formula & symmetry & case & functional & remark & result & experiment \\
\hline
AgO4I & I-42m & (1 0 0)-oriented surface, thickness t = 7.8 Å & PBEsol & - & theoretical min. direct gap 0.285 eV & - \\
Bi2GeO5 & Cmc21 & neutral F interstitial, 32-atom cell & r2SCAN+rVV10 & - & net spin magnetization integrated over the cell 1 Bohr magnetons; largest on-site spin moment 0.256 Bohr magnetons & - \\
InSn & C2/m & - & WC & doubtful: it includes the strain energy of another functional's geometry & formation energy per atom 0.0 eV per atom & - \\
V2CN & P4/mmm & (1 1 0)-oriented surface, thickness t = 6.2 Å & PBEsol & - & DOS within ~0.2 eV of EF 0.898 states/eV per atom & - \\
TaNbW2S7O & Cm & - & r²SCAN & - & mean nearest-neighbour (NN) distance of oxygen for a coordination number of 3 2.072 angstrom; mean nearest-neighbour (NN) distance of sulfur for a coordination number of 3 2.439 angstrom & - \\
ordered Hf0.5Ti0.5Si2 & F222 & - & PBE & - & lattice constant a 4.948 angstrom; length of lattice vector b 8.484 angstrom; cell parameter along the c axis 8.765 angstrom; crystal density 6.113 g cm⁻³; average nearest-neighbor distance 2.598 angstrom; minimum distance between any two atoms 2.580 angstrom & - \\
lanthanum yttrium oxide & P3m1 & Zr_Y, site fraction 1/6 & PBEsol & - & net spin magnetization integrated over the cell 0.998 Bohr magnetons; largest on-site spin moment 0.164 Bohr magnetons & - \\
ordered In0.4Al0.6As0.8Sb0.2 & Cm & - & vdW-DF-cx & - & theoretical energy gap between occupied and unoccupied states 0.000 eV & - \\
ordered PbS0.75Se0.25 & Cmmm & Al_Pb (next to 5 S and 1 Se), biaxial ε∥ = +1.5% in (001) ({110} in cubic indices), 12.5% Al & LDA & - & theoretical maximum bandgap in the neighbourhood of the Fermi energy 0.241 eV; theoretical energy gap between occupied and unoccupied states 0.000 eV & - \\
WMo2 & P-3m1 & - & LDA & - & DOS within ~0.4 eV of EF 0.593 states/eV per atom & - \\
Mo3CrN4 & P-6m2 & (11-20)-oriented surface, thickness t = 5.6 Å & r²SCAN & doubtful & DOS within ~0.2 eV of EF 0.522 states/eV per atom & - \\
In3As2Sb & P1 & neutral As-on-Sb antisite (site 2 of 2), 24-atom cell, from the pure elements & r²SCAN & - & E_form -0.4 eV & - \\
zirconium diphosphide & Pnma & (0 1 0)-oriented surface, thickness t = 5.2 Å & PBE & doubtful: it includes the strain energy of another functional's geometry & surface energy σ 1.3 J m-2 & - \\
VGe2As & R3m & - & rev-vdW-DF2 & - & formation energy per atom 0.1 eV per atom & - \\
NiCu6 & C2/m & (1 0 0)-oriented surface, thickness t = 12.6 Å & MS2 & - & WF 4.7 eV & - \\
RbBH4 & - & (001) film, about 10 Å thick (on the ordered crystal's own axes) & optB88-vdW & - & ionization potential 6.7 eV & - \\
Mg6Al2ScGaO12 & Pm & - & r²SCAN & doubtful & hole effective mass mh* harmonically averaged over directions 3.617 m_0 & - \\
ordered Hg0.5Zn0.5Te & P6_3mc & - & r²SCAN & - & lattice constant a 4.475 angstrom; cell parameter along the c axis 14.72 angstrom & - \\
ordered Hf0.5Ti0.5O2 & P-42_1m & (1 0 0)-oriented surface, thickness t = 4.7 Å & LDA & - & average nearest-neighbor distance 1.838 angstrom; z_max − z_min of the slab's atomic positions 4.170 angstrom; minimum distance between any two atoms 1.799 angstrom & - \\
ordered MoS1.5Te0.5 & P3m1 & Se_Te, site fraction 1/4 & SevenNet-l3i5+D3(BJ) (machine-learned potential) & - & substitution energy E_sub -1.0 eV & - \\
Y2ScAlN4 & Cm & - & PBE & - & mean atomic volume 13 Å³ per atom & - \\
BiSbSe2Te & - & V_Te^0 (next to 4 Bi and 2 Sb) in a sheet, 20 atoms per supercell, pure elements as reference & MACE-MPA-0 (machine-learned potential) & - & E_form 1.6 eV & - \\
Si3C2Ge & P21 & neutral Ge-on-Si antisite (site 2 of 3), 24-atom cell & r²SCAN & - & DOS within ~0.4 eV of EF 0.102 states/eV per atom & - \\
ZnMn2O4 & I41/amd & - & r2SCAN0 & not the ground state & theoretical maximum bandgap in the neighbourhood of the Fermi energy 3.660 eV; theoretical energy gap between occupied and unoccupied states 3.660 eV; largest on-site spin moment 3.793 Bohr magnetons & band gap = 1.7 eV (spinel, p-type) \\